Computed values

r2SCAN run on Sc6GaN7 (I4/mmm) finished: computed smallest direct gap = 0.454 eV
HSE06 run on CaCuO2 (P4/mmm), ε_biax = +3% in the (100) plane finished: density of states within about 0.2 eV of the Fermi level = 0.141 states/eV per atom, energy relative to the unstrained cell = 12.07 meV/atom, mean in-plane stress, positive in tension = 5.268 GPa
EAM (force field) run on CoNi3Ag2 (P2/m) finished: shear modulus (Hill average) = 38.28 GPa, Young's modulus (Hill average) = 104.5 GPa, Poisson's ratio (Hill average) = 0.365, longitudinal speed of sound in a polycrystal = 4.406 km/s, transverse speed of sound in a polycrystal = 2.032 km/s, elastic Debye temperature = 286.6 K
EAM (force field) run on TaW2Mo (C2/m) (remark: without LO-TO splitting) finished: highest zone-center phonon frequency = 250 cm⁻¹
PBEsol run on RhPt2Sn (P4/mmm) finished: density of states within about 0.2 eV of the Fermi level = 0.627 states/eV per atom, mean Fermi velocity = 3.067 10⁵ m/s, shear modulus (Hill average) = 95.41 GPa, Young's modulus (Hill average) = 251.9 GPa, elastic constant C11 = 336.7 GPa, elastic constant C12 = 189.9 GPa
PBEsol run on B2 ScPt (Pm-3m) finished: elastic constant C44 = 59.40 GPa, Poisson's ratio (Hill average) = 0.368, longitudinal speed of sound in a polycrystal = 4.290 km/s, transverse speed of sound in a polycrystal = 1.963 km/s, elastic Debye temperature = 254.6 K [measured: Debye temperature = 227 K (CsCl type, calorimetric, extrapolated to 0 K)]
r2SCAN run on CuAu-ordered copper indium sulfide (P-4m2), ε_biax = +3% in the (100) plane (remark: doubtful) finished: lowest optical phonon at the zone centre (negative if imaginary) = 65.91 cm⁻¹
PBEsol run on LiZrPtGa (F-43m), +1.5% biaxial strain in the (001) plane finished: lowest optical phonon at the zone centre (negative if imaginary) = 151.2 cm⁻¹
HSE06 run on MgPtP (P-6m2) finished: density of states within about 0.2 eV of the Fermi level = 0.291 states/eV per atom, mean Fermi velocity = 9.737 10⁵ m/s
rVV10 run on ZrTi2Se3H3I3 (Cm) finished: bulk modulus = 43 GPa
LDA run on L12 Ni3Ge finished: density of states within about 0.4 eV of the Fermi level = 0.680 states/eV per atom
SCAN+rVV10 run on ZnCo3Al2 (P4/mmm) (remark: doubtful: it includes the strain energy of another functional's geometry) finished: formation energy = -0.44 eV per atom